Computed values

With DFT (r2SCAN), we obtain for Pt2AuAl (P4/mmm, no. 123) an absorption of a small sphere in water (400 to 700 nm) of 23 μm²/μm³ and an absorption of a small sphere in water (700 to 1350 nm) of 4.2 μm²/μm³. With DFT (r2SCAN), we obtain for Au7Al5 (C2/m, no. 12) (remark: metallic, and in good metals electrons carry most of the heat) a bulk over shear modulus of 4.18, a longitudinal sound speed of 3.25 km/s, a transverse sound speed of 1.39 km/s, a mean sound speed of 1.57 km/s, a Debye temperature of 182 K and a minimum lattice thermal conductivity of 0.51 W/(m K). Calculations on Cs5PdO2Se (P4/mmm) with hybrid DFT (HSE06) yield a calculated gap of one spin of 2.75 eV. Calculations on BaPtIn3 (I4mm, no. 107) with DFT (r2SCAN) yield a unscreened plasma energy of free electrons of 4.88 eV, a least unscreened plasma energy over polarisations of 4.31 eV, a lowest plasmon of 10.57 eV, a plasmonic quality −ε1/ε2 at 633 nm of 0.82, a sunlight absorbed by an opaque piece of 37 % and a daylight through a 10 nm film of 37 %. With DFT (r2SCAN), we obtain for YZrS3 (Pnma, no. 62) a net moment of 0.00 μB per atom. Calculations on Rb3Dy2TmS6 (C2/m, no. 12) with r2SCAN+rVV10 (remark: 4f levels left out) yield an energy above hull of 0.0 meV/atom and a density of 4.91 g/cm³. With DFT (r2SCAN), we obtain for Rb3Hg2F9 (P-3m1, no. 164) an electron density of states mass of 2.0 m_e, an effective density of conduction states at 300 K of 7.3e+19 per cm³, a distance to the next conduction band of its spin of 0.00 eV, a hole mass of 2.6 m_e, a hole density of states mass of 4.3 m_e and an effective density of valence states at 300 K of 2.2e+20 per cm³. Calculations on Y2MgSnO6 (R3, no. 146) with DFT (r2SCAN) yield an electron mass (in the ab plane) of 0.52 m_e and an electron mass (along c) of 0.43 m_e.